{"formula": "amorphous SiO2 film surface with an areal OH density of 4.1/nm²", "case": "tetrakis(tert-butoxo)hafnium adsorbed on a full inhibitor layer of (dimethylamino)trimethylsilane (bound by SiMe3(NMe2) + H* → SiC3H9* + C2H7N; 2.8 per nm²), 1.45 nm² cell", "xc": "transition-state theory on optB88-vdW//r2SCAN+rVV10", "remark": "not checked against measurements; one patch of a glass that a learned potential made; the slab has a lower form; with estimated vibrations", "log10 of the rate constant of molecular desorption in s⁻¹ (150 °C)": 7.8, "log10 of the rate constant of molecular desorption in s⁻¹ (250 °C)": 10.3, "log10 of the rate constant of molecular desorption in s⁻¹ (350 °C)": 12.0}